Simulation summary

At the r2SCAN meta-GGA level, Mg4CuAg3 in P4/mmm shows a bulk modulus B of 72 GPa.